First-principles data

DFT-LDA run on ordered Cd0.25Hg0.25Zn0.5Se in Pm finished: volume = 24 Å³/atom